According to r²SCAN+rVV10 with HSE06 band edges, a manganese-for-lanthanum substitution in La4N2Se3 [C2/c] (crystallographic site 8f, atomic coordinates (0.16, 0.42, 0.57)) (remark: further charges may be stable) has a unpaired electrons (charge +3) of 1, a unpaired electrons (charge +2) of 2, a unpaired electrons (charge +1) of 3, a unpaired electrons (charge 0) of 4 and a unpaired electrons (charge -1) of 5.

According to r²SCAN with HSE06 band edges, a missing tellurium atom in B3 beryllium telluride (remark: further charges may be stable) has a unpaired electrons (charge +2) of 0.00, a unpaired electrons (charge +1) of 1, a unpaired electrons (charge 0) of 0.00 and a unpaired electrons (charge -2) of 0.00.

At the r²SCAN with HSE06 band edges level, interstitial zinc in Zn3BeSe4 [I-42m] shows a unpaired electrons (charge +2) of 0.00, a unpaired electrons (charge +1) of 1 and a unpaired electrons (charge 0) of 0.00.

At the r²SCAN with HSE06 band edges level, Si on B's site in Al3BC3 [P63cm] (site 4b at 1/3 2/3 0.26) (remark: further charges may be stable) shows a unpaired electrons (charge +1) of 0.00, a unpaired electrons (charge -1) of 0.00, a unpaired electrons (charge -2) of 1 and a unpaired electrons (charge -3) of 0.00.

According to r²SCAN+rVV10 with HSE06 band edges, interstitial hydrogen in BaPdS2 [Cmcm] (remark: further charges may be stable) has a unpaired electrons (charge +1) of 0.00 and a unpaired electrons (charge 0) of 1.

According to r²SCAN with HSE06 band edges, interstitial oxygen in GaAlO3 [R32] (remark: further charges may be stable) has a unpaired electrons (charge +1) of 1, a unpaired electrons (charge 0) of 0.00 and a unpaired electrons (charge -2) of 0.00.

According to r²SCAN with HSE06 band edges, an indium-on-titanium antisite in In2Ti2O7 [C2/m] has a unpaired electrons (charge +2) of 1, a unpaired electrons (charge +1) of 0.00 and a unpaired electrons (charge -1) of 0.00.

According to r²SCAN with HSE06 band edges, interstitial lithium in Sr3O(CO4) [I4/mcm] (remark: further charges may be stable) has a unpaired electrons (charge +1) of 0.00 and a unpaired electrons (charge 0) of 1.

At the r²SCAN with HSE06 band edges level, a missing arsenic atom in BeZnSi2As4 [I-4] shows a unpaired electrons (charge +1) of 0.00, a unpaired electrons (charge 0) of 1 and a unpaired electrons (charge -1) of 0.00.

At the r²SCAN with HSE06 band edges level, F on S's site in antifluorite Na2S [Fm-3m] shows a unpaired electrons (charge +1) of 0.00 and a unpaired electrons (charge 0) of 1.

According to r²SCAN with HSE06 band edges, a missing oxygen atom in baddeleyite-type niobium(V) oxynitride [P21/c] (remark: further charges may be stable) has a unpaired electrons (charge +2) of 0.00, a unpaired electrons (charge +1) of 1 and a unpaired electrons (charge 0) of 0.00.

According to r²SCAN with HSE06 band edges, a phosphorus-for-germanium substitution in Ca3Ge4 [P63/m] (Wyckoff 2d, x = 2/3, y = 1/3, z = 0.25) has a unpaired electrons (charge +1) of 0.00 and a unpaired electrons (charge 0) of 1.

At the r²SCAN+rVV10 with HSE06 band edges level, interstitial Be in Cd3BeTe4 [P-43m] shows a unpaired electrons (charge +2) of 0.00, a unpaired electrons (charge 0) of 0.00 and a unpaired electrons (charge -1) of 1.

At the r²SCAN with HSE06 band edges level, a missing boron atom in Pr2MoB2O9 [P-1] (Wyckoff position 2i (0.24, 0.75, 0.84)) (remark: further charges may be stable) shows a unpaired electrons (charge +2) of 1, a unpaired electrons (charge +1) of 0.00, a unpaired electrons (charge -1) of 0.00 and a unpaired electrons (charge -3) of 0.00.

According to r²SCAN+rVV10 with HSE06 band edges, Ac vacancy in AcCl3 [P63/m] (remark: further charges may be stable) has a unpaired electrons (charge +3) of 0.00, a unpaired electrons (charge +2) of 1, a unpaired electrons (charge +1) of 0.00, a unpaired electrons (charge -1) of 0.00, a unpaired electrons (charge -2) of 1 and a unpaired electrons (charge -3) of 0.00.

According to r²SCAN with HSE06 band edges, a missing oxygen atom in ordered Hf0.25Ti0.75O2 [P-1] (Wyckoff position 2i (0.42, 0.63, 0.65)) (remark: further charges may be stable) has a unpaired electrons (charge +2) of 0.00 and a unpaired electrons (charge +1) of 1.

According to r²SCAN+rVV10 with HSE06 band edges, F on Se's site in In2Se3 [Imm2] (site 2a at 0 0 0.28) has a unpaired electrons (charge +1) of 0.00, a unpaired electrons (charge 0) of 1 and a unpaired electrons (charge -1) of 0.00.

According to r²SCAN with HSE06 band edges, Zn on Ge's site in LiNbO3-type ZnGeO3 [R3c] (remark: further charges may be stable) has a unpaired electrons (charge -1) of 1 and a unpaired electrons (charge -2) of 0.00.

According to r²SCAN with HSE06 band edges, a missing nitrogen atom in Ba4TiN4 [P-1] (Wyckoff position 2i (0.08, 0.64, 0.14)) (remark: further charges may be stable) has a unpaired electrons (charge +2) of 1 and a unpaired electrons (charge +1) of 0.00.

According to r²SCAN with HSE06 band edges, Mg on Lu's site in M'-LuTaO4 [P2/c] (remark: further charges may be stable) has a unpaired electrons (charge 0) of 1 and a unpaired electrons (charge -1) of 0.00.

At the r²SCAN with HSE06 band edges level, an aluminum-for-magnesium substitution in magnesium sulphide [R3m] (site at 0 0 0.22, multiplicity 3, Wyckoff letter a) (remark: further charges may be stable) shows a unpaired electrons (charge +1) of 0.00 and a unpaired electrons (charge 0) of 1.

According to r²SCAN+rVV10 with HSE06 band edges, N on Se's site in MgZnSe2 [R3m] (site 3a at 0 0 0.62) (remark: further charges may be stable) has a unpaired electrons (charge 0) of 1 and a unpaired electrons (charge -1) of 0.00.

According to r²SCAN with HSE06 band edges, Zn on Sn's site in Cu2ZnSnS4 [I-42m] (remark: further charges may be stable) has a unpaired electrons (charge -1) of 1 and a unpaired electrons (charge -2) of 0.00.

According to r²SCAN+rVV10 with HSE06 band edges, Pt vacancy in PtN2S2 [C2/m] (remark: further charges may be stable) has a unpaired electrons (charge +1) of 1, a unpaired electrons (charge 0) of 0.00, a unpaired electrons (charge -1) of 1 and a unpaired electrons (charge -2) of 0.00.